lead tin mercury telluride (PbSn2HgTe4) [No. 10] / hybrid DFT (HSE06) / volume: 31.6 Å³ per atom